| Crystal | Symmetry | Method | Result |
|---|---|---|---|
| Ge2Bi5 | P-1 | r2SCAN+rVV10 | mass density 8.77 g/cm³; energy relative to the most stable decomposition products 57 meV atom⁻¹; cohesive energy 2.92 eV per atom; total DOS at the Fermi energy 0.12 per eV per atom |
| HgThSe4 | P-1 | r2SCAN+rVV10 | mass density 7.32 g/cm³; cohesive energy 4.09 eV per atom |
| Sr3BiO5 | P1 | r2SCAN | mass density 5.97 g/cm³; energy relative to the most stable decomposition products 28 meV atom⁻¹; cohesive energy 4.85 eV per atom |
| HfNbSi2 | Pmmn | r2SCAN | mass density 8.45 g/cm³; energy relative to the most stable decomposition products 88 meV atom⁻¹; cohesive energy 6.24 eV per atom; total DOS at the Fermi energy 0.45 per eV per atom |
| SrAg3GaSe4 | Fdd2 | r2SCAN | mass density 6.21 g/cm³; energy relative to the most stable decomposition products 38 meV atom⁻¹; cohesive energy 3.37 eV per atom |
| AgGaI4 | I-4 | r2SCAN | mass density 4.60 g/cm³; energy relative to the most stable decomposition products -33 meV atom⁻¹; cohesive energy 2.31 eV per atom |
| PaSc3Ir4Sb4 | P-43m | r2SCAN | mass density 10.29 g/cm³; energy relative to the most stable decomposition products -2 meV atom⁻¹; cohesive energy 5.73 eV per atom; total DOS at the Fermi energy 0.68 per eV per atom |
| SrCuIn5 | I-4m2 | r2SCAN | mass density 6.70 g/cm³; energy relative to the most stable decomposition products 37 meV atom⁻¹; cohesive energy 2.80 eV per atom; total DOS at the Fermi energy 0.25 per eV per atom |